## cubic GeTe in P2_13, carriers: holes
HSE06 with spin-orbit coupling where it matters, at 300 K results
density-of-states mass of the holes in HSE06: 1.55 mₑ

## GeH in P-3m1
HSE06 results
density-of-states mass of the holes in HSE06: 0.51 mₑ
complexity factor of the holes in HSE06: 2.9
hole mass in HSE06, in the lightest direction: 0.17 mₑ
hole mass in HSE06, in the heaviest direction: 10.93 mₑ
least vertical distance from the holes' band to the next, near its edge, in HSE06: 0.21 eV
assured complexity factor of the holes in HSE06: 2.9